First-principles data

Compound	Symmetry	System	Theory	Remark	Ballistic conductance divided by width (G_b/W) [G₀/nm]	Ballistic Landauer conductance per cross-sectional area G/A [×10¹⁵ S/m²]	Area-normalized ballistic conductance relative to bulk	Ratio of electrical conductivity to that of the bulk for a common constant relaxation time
Rh	Fm-3m	free-standing (110) nanofilm (thickness 0.94 nm), 7-monolayer film, J ∥ [001], 300 K	PBEsol on rescaled r2SCAN geometries	not checked against measurements; functionals differ widely on its moments	19.1	1.58	0.661	0.396